Ca<sub>2</sub>AgAu<sub>5</sub>Ga<sub>4</sub> intermetallic in Immm, no. 71
functional: r²SCAN
mean distance from Au to its 8 nearest neighbours: 2.809 Å